Computed values

At the r²SCAN+rVV10 level, ZrSi₂(010) [Cmcm] on NaNO₃(101̄4) [R3̄c] (remark: this method failed a lab check: work of separation) shows a work of separation per unit area of 2.41 J/m2.
According to r²SCAN+rVV10, Zr₂Si(001) [I4/mcm] on Ag₂O(100) [Pn3̄m] (remark: this method failed a lab check: work of separation) has a work of separation per unit area of 5.59 J/m2.
According to r²SCAN+rVV10, Cu₃TaS₄(110) [P4̄3m] on BiTaO₄(010) [Pnna] has a work of separation per unit area of 0.66 J/m2 and an interface dipole potential step ΔV of 3.69 eV.
According to r²SCAN+rVV10, Cu₃Au(100) [Pm3̄m] on Ba₂PdF₆(100) [Cmce] (remark: this method failed a lab check: work of separation) has a work of separation per unit area of 0.62 J/m2.
At the r²SCAN+rVV10 level, LaOCl(001) [P4/nmm] on CaAgP(101̄0) [P6̄2m] shows a work of separation per unit area of 0.66 J/m2, a smallest cross-interface atomic separation of 2.72 angstrom and an interface dipole potential step ΔV of 0.19 eV.
According to r²SCAN+rVV10, the Ag(111)/Si₃N₄(101̄0) (α-silicon nitride structure) interface (remark: this method failed its lab check) has an interface separation energy of 1.20 J/m2, a W_adh (upper limit 2 × metal surface energy) of 1.20 J/m2 and a contact angle (CA) of 92 deg.
At the r²SCAN+rVV10 level, I-42d MgSiAs2(001) on P-4m2 InGaAs2(001) [zincblende (100)], fit 2 shows a work of separation per unit interface area of 2.09 J/m2.
At the r²SCAN+rVV10 level, KCl(100) [Fm3̄m] on SiO₂(001) [I4̄2d] shows a work of separation per unit area of 0.13 J/m2, a smallest cross-interface atomic separation of 2.75 angstrom and an interface dipole potential step ΔV of -0.03 eV.
According to r²SCAN+rVV10, SiO₂(011̄1) [P3₂21] on InP(110) [F4̄3m] has a work of separation per unit area of 0.59 J/m2 and an interface dipole potential step ΔV of 0.20 eV.
According to r²SCAN+rVV10, NbN(100) [Fm3̄m] on Ga₂S₃(010) [Cc] (remark: this method failed a lab check: work of separation) has a work of separation per unit area of 0.77 J/m2.
At the r²SCAN+rVV10 level, I41/amd Sn(100) on I41md NbAs(001) (remark: the work of separation and contact potential missed their lab checks) shows a work of separation per unit area of 1.16 J/m2 and a junction contact potential of -0.38 eV.
At the r²SCAN+rVV10 level, Cu₂O(110) [Pn3̄m] on HfS₃(001) [P2₁/m] shows a work of separation per unit area of 0.72 J/m2 and an interface dipole potential step ΔV of -1.01 eV.
According to r²SCAN+rVV10, CuS(0001) [P6₃/mmc] on Al₅C₃N(0001) [P6₃/mmc] (remark: this method failed a lab check: work of separation) has a work of separation per unit area of 0.75 J/m2.
According to r²SCAN+rVV10, Sc₂S₃(001) [Fddd] on C(110) [Fd3̄m] has a work of separation per unit area of 1.10 J/m2 and an interface dipole potential step ΔV of -0.63 eV.
According to r²SCAN+rVV10, AlP(100) [F4̄3m] on ZnGa₂Se₄(100) [I4̄] has a work of separation per unit area of 2.17 J/m2.
According to r²SCAN+rVV10, Pa-3 MgTe2(100) on Ia-3 In2O3(100) has a work of separation per unit area of 1.12 J/m2 and an interface dipole potential step ΔV of -0.41 eV.